First-principles data

- amorphous indium gallium zinc oxide with an atomic ratio of In:Ga:Zn = 1:2:1, Ga atom (bonded to 4 O; 3.70 Å from the defect) at interstitial H (charge -1; as a hydroxyl; nearest metals Ga at 2.4 Å, Zn at 2.5 Å, Zn at 2.5 Å, In at 2.6 Å and Ga at 2.8 Å): r2SCAN (remark: not checked against measurements; a learned potential made the glass; metals trap two of the electrons, and in HSE06 such forms are almost never as stable as charge +1; without the cell's charged background, about 0.2 eV higher per unit of positive charge; with the core hole its sign may differ) initial-state Ga 1s core-level binding energy shift relative to the Ga average in the defect-free film -0.09 eV, initial-state Ga 1s core-level binding energy shift relative to the same atom in the defect-free structure -0.11 eV
- methylated amorphous SiO2 (a model of SiOCH), with 2.8 Si-CH3 and 1.4 OH per nm², reaction O-H* + TiI4 → O-TiI3* + HI, 1.45 nm² cell: HSE06-D3(BJ)//r2SCAN+rVV10 (remark: not checked against measurements; one patch of a glass that a learned potential made; the slab may have a lower form) energy change of reaction from isolated reactants to adsorbed products -1.03 eV, E(separated products) − E(separated reactants) -0.72 eV, energy cost of desorbing the volatile by-product 0.31 eV
- OH adsorbed at the bare (-111) face of monoclinic ZrO₂, molecular adsorbate, areal density 0.75 nm⁻²: ωB97M-V//r2SCAN+rVV10 (remark: not checked against measurements) adsorption energy E_ads (negative = exothermic) -1.81 eV
- amorphous InGaZnO₄ (a-InGaZnO₄), O atom (bonded to 2 In and 1 Ga; 3.48 Å from the defect) at an O vacancy holding one H (charge -1; as H on metal; the missing O was bonded to 3 In and 1 Ga; nearest metals Ga at 1.5 Å, Zn at 1.9 Å, Ga at 2.2 Å, Zn at 3.2 Å and Ga at 3.3 Å): r2SCAN (remark: not checked against measurements; a learned potential made the glass; metals trap two of the electrons, and in HSE06 such forms are almost never as stable as charge +1; without the cell's charged background, about 0.2 eV higher per unit of positive charge; with the core hole its sign may differ) initial-state O 1s core-level binding energy shift relative to the O average in the defect-free film -0.28 eV, initial-state O 1s core-level binding energy shift relative to the same atom in the defect-free structure -0.13 eV
- chlorine-terminated germanium (111) with one chlorine atom on each outermost germanium atom, surface Ge atom (bonded to Cl and 3 Ge; 2.2 Å below the surface's top heavy atom; one of 9 alike): r2SCAN ΔSCF on r2SCAN+rVV10 geometries (remark: a 3p hole stands in for the 3d one) binding energy E_b of the germanium 3d5/2 level with respect to the vacuum level on a scale anchored to one measured peak 35.90 eV, XPS chemical shift of Ge 3d5/2 from the substrate component 0.46 eV, initial-state Ge 3d5/2 chemical shift referenced to the substrate signal 0.26 eV, Ge 3d5/2 core-level shift from the substrate line (final-state part only) 0.20 eV
- AlRu [No. 221], free-standing (110) nanofilm (thickness 0.63 nm), thickness: 3 atomic layers, top-side adsorbate: ordered N at 7.9 atoms/nm², temperature: 300 K, transport direction: [1-10]: PBEsol on rescaled r2SCAN geometries (remark: not checked against measurements) Sharvin conductance per width G_Sh/W at a Fermi-level offset of -0.2 eV 4.29 G₀/nm, Sharvin conductance per width G_Sh/W at a Fermi-level offset of -0.1 eV 4.11 G₀/nm, Sharvin conductance per width G_Sh/W at a Fermi-level offset of +0.1 eV 3.16 G₀/nm, Sharvin conductance per width G_Sh/W at a Fermi-level offset of +0.2 eV 3.53 G₀/nm
- polar orthorhombic (Pca21) HfO2 with Sc on 12.5% of the cation sites and F on 6.25% of the anion sites, stress-free, one quasi-random Hf28Sc4O60F4 cell, uniform polarization reversal through the tetragonal structure: r2SCAN (remark: the same calculation in r2SCAN+rVV10 missed its lab check; the tetragonal structure is distorted; real films switch at far lower fields) E_c (intrinsic, max. path slope, forward) 22.2 MV/cm, backward intrinsic coercive field (maximum-slope estimate from the switching path) 18.0 MV/cm
- the reaction CH3CH(CH3)OH* → CH3CH(CH3)O* + H* on Rh(111): rev-vdW-DF2 O–H distance in the transition state, breaking bond 1.54 Å, modulus of the imaginary harmonic frequency of the transition structure on a rigid slab 729 cm⁻¹, net charge on the adsorbate at the saddle point (Bader partitioning) -0.23 e, ZPE difference between transition state and initial state -0.25 eV